formula; system; functional; remark; harmonic normal-mode frequency [cm⁻¹]
α-cristobalite SiO2(101) with 4.9 single silanols per nm²; "band of the Si-O stretch of OH bonded to Si (mixed with the bend of OH bonded to Si; one mode per cell) at the reacting site after the step O-Hf(OMe)3* → O-HfH(OMe)2* + H2C=O (earlier: Hf(OMe)4 monomer binds at O-H and loses OMe as MeOH), 1.6 nm² cell"; r2SCAN+rVV10; "such values missed their lab check in r2SCAN+rVV10; the product may have lower forms"; 927